{"formula": "Ti2Mn2Ir2GaSi", "sg": "C222", "case": "spins up-up-down", "xc": "DFT-HSE06", "computed band gap Eg [eV]": 0.00}
{"formula": "Co4MgIn3", "sg": "P4/mmm", "xc": "DFT-PBEsol", "c33 [GPa]": 206.0, "c44 [GPa]": 96.22, "νH": 0.279, "polycrystalline P-wave velocity [km/s]": 5.162, "S-wave velocity of the polycrystalline material [km/s]": 2.858, "Debye characteristic temperature from elastic data [K]": 391.5}
{"formula": "LiSeAsS", "sg": "Cm", "xc": "GAM", "E_f [eV/atom]": -0.48}
{"formula": "ZnGa2GeO6", "sg": "P-6m2", "xc": "DFT (LDA)", "electronic density of states near the Fermi level (within about 0.2 eV) [states/eV per atom]": 0.067}
{"formula": "C6Al2Cl10N2S4", "sg": "P-1", "case": "+2% uniaxial strain along [001], other dimensions held", "xc": "DD-r²SCANH", "computed minimum direct energy gap [eV]": 2.576}
{"formula": "chalcopyrite copper aluminum selenide", "sg": "I-42d", "xc": "DFT-r2SCAN", "arithmetic mean of the Voigt and Reuss shear moduli [GPa]": 31.49, "Hill-averaged Young's modulus [GPa]": 82.41, "c11 [GPa]": 97.11, "c12 [GPa]": 56.67, "c13 [GPa]": 59.46}
{"formula": "CoSnBr6", "sg": "R-3", "xc": "N12", "net magnetization [μ_B/atom]": 0.38}
{"formula": "MgSnGeO5", "sg": "C2/c", "xc": "DFT-r2SCAN", "average distance from the Mg site to its 5 nearest neighbors [Å]": 2.190}